Computed values

AK13 run on H8Zn3P2O12 in P21/c finished: effective mass of electrons = 0.62 m_0
rVV10 run on C9H3I2NO2S in C2/c finished: formation energy per atom = -0.10 eV per atom
PBEsol run on Zr5PtFe4 in P4/mmm, spins alternating (100) planes finished: volume per atom = 15.8 Å^3/atom
DSH run on ZnAl4Sb4S in R3m finished: calculated min. direct gap = 1.220 eV
HSE06 run on bismuth-IV, ε = +4.5% along [001], all other strain components zero (remark: doubtful) finished: DOS within ~0.2 eV of EF = 0.504 states/eV per atom, E_strain = 16.01 meV/atom
r2SCAN run on Ta6AlGaP in P-6, on the lattice of Zr6AlGaP finished: mean distance to the closest neighbouring atom = 2.702 Å, Ta-site bond distance averaged over the first neighbor shell = 3.067 Å
PBE0 run on NbSI2 in C2 finished: calculated bandgap = 2.09 eV
r2SCAN run on C7H5BrSe2 in P21 finished: effective mass of electrons = 2.38 m_0
AM05 run on Ag4CuCl5 in R3m, +2.4% biaxial strain in the (0001) plane finished: calculated min. direct gap = 0.642 eV
SevenNet-l3i5 (machine-learned potential) run on Fe4Co4PtNi in Amm2 (remark: without LO-TO splitting) finished: top zone-centre optical mode = 247 1/cm
r2SCAN+D3(BJ)-ATM run on hexaiodobenzene (C6I6) finished: harmonic mean of the directional hole effective masses = 1.596 m_0
PBEsol+DMFT run on Cu2CoI4 in Fmm2 finished: max. long-lived d moment (PM state) = 2.904 μB, maximum short-time (τ = 0) d-shell moment = 2.925 μB